- Ag<sub>6</sub>CaSb<sub>2</sub> (P4/mmm): HSE06 (remark: doubtful) shear modulus (Hill average) 16.25 GPa, Young's modulus (Hill average) 44.65 GPa, elastic constant C11 79.71 GPa, elastic constant C33 98.42 GPa, Poisson's ratio (Hill average) 0.374, longitudinal speed of sound in a polycrystal 3.212 km/s